Computed values

Q: What does HSE06 give for an N vacancy near the interface of SiO₂ deposited on the polar faces of Al₀.₂₅Ga₀.₇₅N (3.9 Å into the Al0.25Ga0.75N from interface 1, the metal face, (0001), of Al0.25Ga0.75N against SiO2, total charge +1, reaction: the N vacancy + H2 → 2 H on its cations) (remark: one path at one site in one model; the H2 is bound to the site; an end point may not be fully relaxed; more than one step, with one saddle converged; the path dips below its end; not checked against measurements)?
A: The backward barrier is 1.66 eV.

Task: estimate the rev-vdW-DF2//r2SCAN+rVV10 result for the etch step Cl(g) → Cl (on its neighbour Si), with none of the surface's bonds parted (the first reaction of Cl• near the Si-Si back bond of (*Si)2(*SiCl)SiCl; doped with As; As in place of a subsurface Si, two bonds from the site) on Si(100)(2×1)-Cl, one Cl atop each dimer atom (1.18 nm^2 surface supercell) (remark: r2SCAN+rVV10 missed its lab check on barriers; a lower path may exist; another bond may react more easily; semilocal DFT tends to lower or remove radicals' barriers; the etchant has already bound at the start; the product is barely a minimum; the saddle covers only part of the step; the saddle may be that of another motion).
Answer: barrier height for the reverse reaction 0.01 eV

Q: What does ωB97M-V//r2SCAN+rVV10 give for the reaction SiH4(g) + NH2* → NH(SiH3)* + H2(g) (exchange with a surface group; the molecule's Si atom gives one of its own H atoms to the leaving group, and takes the surface's) at a surface Ga atom on otherwise clean GaN(10-10) surface (H on an adjacent N, 1.32 nm² surface cell) (remark: not checked against measurements; a higher saddle may lie on the way; other bonds change too; the reference surface relaxed to a lower form; the saddle covers only a later part of the step; the saddle covers only part of the step; the surface rearranged as it relaxed)?
A: The reverse activation barrier measured from the adsorbed final state is 2.28 eV.

Task: estimate the ωB97M-V//r2SCAN+rVV10 result for the reaction GaCl3(g) → GaCl2* + Cl* (dissociative adsorption; GaCl2 goes to the N atom and Cl to the Al atom) at two bonded surface atoms (bare Al and bare N) on AlN(10-10) clean surface (periodic surface cell, 1.23 nm²) (remark: r2SCAN+rVV10 missed its lab check on barriers; a higher saddle may lie on the way; the saddle covers only a later part of the step; the saddle covers only part of the step; the saddle may be that of another motion).
Answer: reverse activation barrier Ea(rev) 0.26 eV

Task: estimate the HSE06-D3(BJ)//r2SCAN+rVV10 result for the reaction O-AlMeCl* + H2O → O-AlCl(OH)* + CH4 (co-reactant's ligand exchange; following O-H* + AlMe2Cl → O-AlMeCl* + CH4; the grafted Al is bonded to one O and one OH of the surface) on hydroxylated hexagonal-phase La₂O₃ (0001) (OH coverage = 10.0 nm⁻²) (periodic surface cell, 1.20 nm²) (remark: r2SCAN+rVV10 missed its lab check on barriers; a higher saddle may lie on the way; the barrier may be largely the molecule's release from another site; the saddle covers only a later part of the step; the saddle covers only part of the step).
Answer: reverse activation barrier measured from the adsorbed final state 2.05 eV

Q: What does HSE06-D3(BJ)//r2SCAN+rVV10 give for the reaction GeH3SiH3(g) → GeH3* + SiH3* (dissociative adsorption) at two bonded surface atoms (bare Ge and bare Ge) on Ge(110) with H termination away from the reaction site (periodic surface cell, 1.36 nm²) (remark: r2SCAN+rVV10 missed its lab check on barriers; a lower path may exist; other bonds change too; the product isn't quite the equation's)?
A: The reverse activation barrier Ea(rev) is 0.71 eV.

Q: What does HSE06-D3(BJ)//r2SCAN+rVV10 give for the reaction AlMe3 → AlMe2* + Me* (dissociative adsorption) on bare rutile TiO₂(110) (periodic surface cell, 1.15 nm²) (remark: r2SCAN+rVV10 missed its lab check on barriers; a barrierless path may exist; other bonds change too; sensitive to the slab's thickness)?
A: The reverse activation barrier Ea(rev) is 0.44 eV.

Q: What does HSE06 give for a regular Si-Si bond near the interface of SiO₂ on relaxed Si₀.₅Ge₀.₅(001) (0.7 Å into the Si0.5Ge0.5 from interface 2, total charge +1, reaction: Si-H-Si → Si-Si + H on a nearby anion) (remark: one path at one site in one model; the products have a lower arrangement; not checked against measurements)?
A: The backward barrier is 1.42 eV and the energy difference between final and initial states, E_f − Ei is 0.41 eV.

Q: What does r2SCAN give for a regular Hf–O bond near the a-HfO₂/a-SiO₂ interface (model 2) (0.9 Å into the amorphous HfO2 from interface 1, total charge 0, reaction: among the atoms of Hf-O + H2, a step that breaks Hf-O and H-H and forms Hf-O, Hf-H, Hf-O and O-H) (remark: one path at one site in one model; a more direct path may be much lower; may include a change elsewhere in the stack; the end differs between HSE06 and r2SCAN; not checked against measurements)?
A: The backward barrier is 0.15 eV.